Simulation summary

formula, symmetry, method, result
PdTiRuO6, "Cmmm, no. 65", r²SCAN, maximum local magnetic moment 0.98 μ_B; saturation magnetization 0.00 T; magnitude of the spin polarization at the Fermi level 0.00 %; E(lowest non-FM order) − E(FM) -52 meV per magnetic atom
DyRuSi2, Immm, r²SCAN, V/N 17.6 Å3/atom
CdZn3O4, Pmn21, r2SCAN+rVV10, crystal density 6.09 g cm⁻³; energy above the convex hull of competing phases 32 meV atom⁻¹; atomisation energy per atom 3.74 eV per atom
OsC2O2I2, "Fdd2, no. 43", r2SCAN+rVV10, formation energy -0.56 eV per atom